Relaxed structures from a DFT study of MoOI3 adsorbed on Mo/Si-terminated tetragonal MoSi2(110)

They can include metastable forms and reference structures, such as a clean host or a free molecule. Learned potentials proposed many of the starting structures, and made any amorphous part.

A slab (I3Mo29OSi56), relaxed in rev-vdW-DF2 with the first 42 atoms held:
89
Lattice="12.0174 0 0 -6.0044 10.4182 0 0 0 22.5" pbc="T T F"
Si 10.746 0.245 6
Mo 8.155 0.744 6
Si 5.564 1.243 6
Si 3.021 1.733 6
Mo 0.43 2.232 6
Si 9.857 2.732 6
Si 7.314 3.222 6
Mo 4.723 3.721 6
Si 2.132 4.22 6
Si -0.411 4.71 6
Mo -3.002 5.209 6
Si 6.424 5.708 6
Si 3.881 6.198 6
Mo 1.29 6.697 6
Si -1.301 7.197 6
Si -3.844 7.686 6
Mo 5.583 8.186 6
Si 2.992 8.685 6
Si 0.449 9.175 6
Mo -2.142 9.674 6
Si -4.733 10.173 6
Mo 0 0 8.274
Si 9.426 0.499 8.274
Si 6.884 0.989 8.274
Mo 4.293 1.488 8.274
Si 1.702 1.988 8.274
Si -0.841 2.477 8.274
Mo 8.585 2.977 8.274
Si 5.994 3.476 8.274
Si 3.451 3.966 8.274
Mo 0.86 4.465 8.274
Si -1.731 4.964 8.274
Si 7.744 5.454 8.274
Mo 5.153 5.953 8.274
Si 2.562 6.452 8.274
Si 0.019 6.942 8.274
Mo -2.572 7.441 8.274
Si 6.854 7.941 8.274
Si 4.312 8.431 8.274
Mo 1.721 8.93 8.274
Si -0.871 9.429 8.274
Si -3.413 9.919 8.274
Mo 8.156 0.755 10.527
Si 3.036 1.733 10.549
Si 9.844 2.735 10.548
Mo 4.723 3.711 10.522
Mo 9.012 5.198 10.519
Mo 1.286 6.688 10.517
Mo 5.584 8.188 10.516
Mo -2.138 9.685 10.523
Si 10.744 0.233 10.583
Si 5.581 1.24 10.576
Mo 0.431 2.236 10.557
Si 7.298 3.227 10.576
Si 2.131 4.229 10.576
Si -0.408 4.718 10.572
Si 6.427 5.707 10.566
Si 3.876 6.2 10.561
Si -1.295 7.201 10.562
Si -3.845 7.682 10.559
Si 2.992 8.684 10.557
Si 0.447 9.177 10.565
Si -4.736 10.16 10.581
Mo 8.62 2.977 12.748
Mo 5.151 5.962 12.702
Mo -2.57 7.438 12.701
Mo 1.718 8.921 12.703
Si 9.371 0.464 12.819
Mo 4.261 1.497 12.75
Si 1.733 1.918 12.77
Si -0.896 2.421 12.771
Si 3.515 3.998 12.794
Si -1.768 5.011 12.783
Si 7.764 5.451 12.849
Si 2.521 6.477 12.827
Si 0.05 6.955 12.826
Si 6.837 7.9 12.809
Si 4.322 8.386 12.803
Si -0.893 9.437 12.84
Si -3.384 9.868 12.81
Mo 6.012 10.41 12.82
Si 6.905 0.987 12.862
Si 5.98 3.485 12.865
Mo 0.857 4.45 12.865
Mo 0.467 2.412 14.886
O 0.819 4.2 14.906
I 3.191 1.804 15.494
I 9.733 2.894 15.494
I 5.945 10.136 15.652

A slab (I3Mo29OSi56), relaxed in rev-vdW-DF2 with the first 42 atoms held:
89
Lattice="12.0174 0 0 -6.0044 10.4182 0 0 0 22.5" pbc="T T F"
Si 10.746 0.245 6
Mo 8.155 0.744 6
Si 5.564 1.243 6
Si 3.021 1.733 6
Mo 0.43 2.232 6
Si 9.857 2.732 6
Si 7.314 3.222 6
Mo 4.723 3.721 6
Si 2.132 4.22 6
Si -0.411 4.71 6
Mo -3.002 5.209 6
Si 6.424 5.708 6
Si 3.881 6.198 6
Mo 1.29 6.697 6
Si -1.301 7.197 6
Si -3.844 7.686 6
Mo 5.583 8.186 6
Si 2.992 8.685 6
Si 0.449 9.175 6
Mo -2.142 9.674 6
Si -4.733 10.173 6
Mo 0 0 8.274
Si 9.426 0.499 8.274
Si 6.884 0.989 8.274
Mo 4.293 1.488 8.274
Si 1.702 1.988 8.274
Si -0.841 2.477 8.274
Mo 8.585 2.977 8.274
Si 5.994 3.476 8.274
Si 3.451 3.966 8.274
Mo 0.86 4.465 8.274
Si -1.731 4.964 8.274
Si 7.744 5.454 8.274
Mo 5.153 5.953 8.274
Si 2.562 6.452 8.274
Si 0.019 6.942 8.274
Mo -2.572 7.441 8.274
Si 6.854 7.941 8.274
Si 4.312 8.431 8.274
Mo 1.721 8.93 8.274
Si -0.871 9.429 8.274
Si -3.413 9.919 8.274
Mo 8.152 0.742 10.524
Mo 0.434 2.252 10.528
Mo 4.722 3.738 10.544
Mo -3.001 5.21 10.514
Mo 1.287 6.685 10.536
Mo 5.583 8.164 10.525
Mo -2.141 9.674 10.522
Si 10.747 0.247 10.56
Si 5.573 1.237 10.574
Si 3.019 1.719 10.569
Si 9.862 2.731 10.56
Si 7.321 3.219 10.553
Si 2.121 4.225 10.551
Si -0.415 4.715 10.582
Si 6.431 5.703 10.579
Si 3.89 6.195 10.567
Si -1.307 7.198 10.559
Si -3.849 7.691 10.564
Si 2.99 8.697 10.567
Si 0.436 9.181 10.569
Si -4.735 10.171 10.561
Mo 12.015 0.001 12.706
Mo 4.293 1.487 12.746
Mo 8.591 2.985 12.705
Si 3.357 3.85 12.748
Mo -2.584 7.434 12.708
Mo 1.724 8.918 12.744
Si 9.395 0.514 12.836
Si 6.911 0.987 12.847
Si 1.655 1.932 12.825
Si -0.832 2.455 12.816
Si 6.056 3.452 12.782
Mo 0.864 4.467 12.823
Si -1.773 4.962 12.824
Si 7.77 5.468 12.818
Si 2.557 6.52 12.752
Si -0.026 6.945 12.805
Si 6.828 7.95 12.835
Si 4.343 8.491 12.8
Si -0.897 9.421 12.84
Si -3.388 9.905 12.828
Mo 5.133 5.963 12.856
Mo 3.17 5.259 14.832
O 4.902 5.819 14.892
I 4.057 2.609 15.451
I 2.252 7.9 15.464
I 0.594 4.392 15.652

A slab (I3Mo29OSi56), relaxed in rev-vdW-DF2 with the first 42 atoms held:
89
Lattice="12.0174 0 0 -6.0044 10.4182 0 0 0 22.5" pbc="T T F"
Si 10.746 0.245 6
Mo 8.155 0.744 6
Si 5.564 1.243 6
Si 3.021 1.733 6
Mo 0.43 2.232 6
Si 9.857 2.732 6
Si 7.314 3.222 6
Mo 4.723 3.721 6
Si 2.132 4.22 6
Si -0.411 4.71 6
Mo -3.002 5.209 6
Si 6.424 5.708 6
Si 3.881 6.198 6
Mo 1.29 6.697 6
Si -1.301 7.197 6
Si -3.844 7.686 6
Mo 5.583 8.186 6
Si 2.992 8.685 6
Si 0.449 9.175 6
Mo -2.142 9.674 6
Si -4.733 10.173 6
Mo 0 0 8.274
Si 9.426 0.499 8.274
Si 6.884 0.989 8.274
Mo 4.293 1.488 8.274
Si 1.702 1.988 8.274
Si -0.841 2.477 8.274
Mo 8.585 2.977 8.274
Si 5.994 3.476 8.274
Si 3.451 3.966 8.274
Mo 0.86 4.465 8.274
Si -1.731 4.964 8.274
Si 7.744 5.454 8.274
Mo 5.153 5.953 8.274
Si 2.562 6.452 8.274
Si 0.019 6.942 8.274
Mo -2.572 7.441 8.274
Si 6.854 7.941 8.274
Si 4.312 8.431 8.274
Mo 1.721 8.93 8.274
Si -0.871 9.429 8.274
Si -3.413 9.919 8.274
Si 10.793 0.247 10.487
Mo 8.133 0.753 10.538
Mo 4.721 3.724 10.5
Mo -3.004 5.21 10.52
Mo 1.295 6.705 10.514
Mo 5.595 8.192 10.51
Mo -2.135 9.679 10.523
Si 5.562 1.258 10.56
Si 3.017 1.735 10.575
Mo 0.422 2.213 10.565
Si 7.313 3.229 10.578
Si 2.134 4.221 10.563
Si -0.408 4.708 10.559
Si 6.437 5.708 10.558
Si 3.88 6.189 10.551
Si -1.294 7.198 10.56
Si -3.837 7.689 10.559
Si 2.993 8.649 10.553
Si 0.436 9.176 10.582
Si -4.719 10.165 10.598
Si 9.859 2.743 10.66
Si 9.514 0.273 12.494
Mo 4.314 1.513 12.713
Mo 0.867 4.467 12.709
Mo 5.159 5.95 12.688
Mo -2.566 7.44 12.706
Si 5.954 3.511 12.786
Si 3.475 3.977 12.817
Si -1.703 5.015 12.805
Si 7.753 5.495 12.822
Si 2.55 6.414 12.81
Si 0.047 6.926 12.814
Si 6.861 7.931 12.81
Si 4.356 8.313 12.822
Mo 1.748 8.884 12.761
Si -3.376 9.918 12.834
Mo 5.977 10.353 12.824
Si 1.712 2.007 12.859
Mo 8.59 3.052 12.869
Si -0.904 9.414 12.859
Si 6.785 0.881 12.959
Si -0.788 2.545 13.04
O 7.7 1.64 14.192
Mo 9.723 1.156 14.614
I 9.449 3.716 15.622
I 2.41 9.199 15.602
I 0.141 0.232 15.651
